According to HSE06, an Ir<sub>Y</sub> center in cubic Y<sub>2</sub>O<sub>3</sub> (Ia-3, No. 206) (Wyckoff 8a site with 6 O neighbours, mean distance 2.28 Å, chemical potentials set to the elemental phases) (remark: a hybrid suits this metal reservoir poorly; not checked against measurements) has a formation energy (charge -1, Fermi level at VBM) of 13.27 eV and a formation energy (charge -2, Fermi level at VBM) of 17.98 eV. According to transition-state theory on r²SCAN+rVV10, the reaction O-H* + Mo(cht)(CO)3 → O-Mo(CO)3(cht·H)* (Mo(cht)(CO)3 = tricarbonyl(cycloheptatriene)molybdenum) on TiN(111) capped by 1 ML O in the next-layer N positions, with one in three O bearing H (in-plane cell area 0.93 nm², pressure of the gas 10 Pa) (remark: this method missed its lab check on sticking probabilities; a higher saddle may lie on the way; a lower path may exist; a structure isn't fully relaxed; crowded by its periodic images; the product can fall back, so it assumes a further step that takes 1 s; with estimated vibrations) has a lg(r<sub>net</sub> / s⁻¹) per site, competing pathways excluded, T = 150 °C of -6.7, a lg(r<sub>net</sub> / s⁻¹) per site, competing pathways excluded, T = 250 °C of -8.1, a lg(r<sub>net</sub> / s⁻¹) per site, competing pathways excluded, T = 350 °C of -9.1 and a lg(r<sub>net</sub> / s⁻¹) per site, competing pathways excluded, T = 450 °C of -9.7.